* monoclinic gallium(III) oxide, lithium-for-gallium substitution paired with a tin-for-gallium substitution, charge 0, spin 1/2, on the Ga site with 6 O at a mean 2.00 Å and the Ga site with 6 O at a mean 2.00 Å, about C1 symmetry, nucleus: Ga with 4 O at 1.81 to 1.90 Å, 1.9 Å from the atom with the most spin: HSE06 (remark: the isotropic part lacks core polarization) isotropic ⁶⁹Ga hyperfine coupling a -85.6 MHz, axial ⁶⁹Ga hyperfine coupling b (A∥ = a + 2b) 2.28 MHz
* hexagonal gallium(III) nitride, calcium-for-gallium substitution paired with a manganese-for-gallium substitution, charge -1, spin 2, about Cs symmetry, nucleus: Ga with 4 N at 1.91 to 1.97 Å, 3.22 Å from the atom with the most spin, mean of 2 alike: r2SCAN on HSE06 geometries (remark: the isotropic part lacks core polarization; in a test radical the isotropic part was over 25% off the all-electron value) isotropic ⁶⁹Ga hyperfine coupling a 30.4 MHz, axial ⁶⁹Ga hyperfine coupling b (A∥ = a + 2b) 1.75 MHz